Compound	Symmetry	System	Method	Remark	Result	experiment
HgZn2SeTe2	P1	neutral Hg interstitial, 24-atom cell, from the pure elements	PBEsol	-	formation energy 1.73 eV	-
orthorhombic Co₄AsSb₃	#25	substitutional bismuth on the arsenic site, 1-in-4 replacement	LDA	doubtful: it includes the strain energy of another functional's geometry	substitution energy 0.87 eV	-
rhombohedral Al₇Ag₂Ca₃	#166	neutral calcium-site vacancy (20-fold site), 48-atom host supercell, chemical potentials taken from the elemental phases	HSE06	doubtful: it includes the strain energy of another functional's geometry	formation energy 2.88 eV	-
rhombohedral SrSi₂	#166	substitutional barium on the strontium site, 1-in-8 replacement	HSE06	-	density of states within about 0.4 eV of the Fermi level 0.116 states/eV per atom	-
cubic TbB₆	#221	-	PBEsol	-	volume 9.7 Å³/atom	-
monoclinic In₃Se₄	#12	-	PBEsol	-	calculated band gap 0.00 eV	In3Se4 (phase not stated): optical gap 0.55 eV (approximate, self-doped n-type)
Heusler InPd₂Dy	-	-	OFR2	-	magnetic moment 1.20 μB/atom	-
tetragonal Al₄GaAs₄Sb	#119	-	PBEsol	-	bulk modulus 67 GPa	-
Fe2AlSi	P4/mmm	(110) surface, 7.9 Å film	PBEsol	-	density of states within about 0.2 eV of the Fermi level 0.933 states/eV per atom; spin polarisation near the Fermi level -46.66 %; largest spin moment on one atom 1.352 μB	-
orthorhombic Ag₃SeF₂(010) surface	#71	10.3 Å thick film	SevenNet-0 (machine-learned potential)	-	surface energy 0.22 J/m2	-
tetragonal HfSrO₃	#140	-	SCAN+rVV10	-	calculated widest gap near the Fermi level 4.570 eV; calculated gap between filled and empty levels 4.570 eV	HfSrO3 (cubic perovskite, Pm-3m): band gap 6.1 eV
L12 Pt₃Ti	-	substitutional beryllium on the platinum site, 1-in-24 replacement	HSE06	-	substitution energy 1.28 eV	-
monoclinic MoWS₃Te	#6	nanosheet, number of layers: 1	r2SCAN+D3(BJ)	-	calculated band gap 1.49 eV	-
rhombohedral ZnPtSrBa(112̄0) surface	#160	4.4 Å thick film	rMS-RPBEl	-	work function 2.33 eV	-
monoclinic SnAl₇Ag₈	#12	dopants on nearby sites	PET-OMAD-S (machine-learned potential)	-	interaction energy of the pair (negative for attraction) -0.058 eV	-
rhombohedral RhTi₂N(112̄0) surface	#166	8.7 Å thick film	BEEF-vdW	-	work function 3.77 eV	-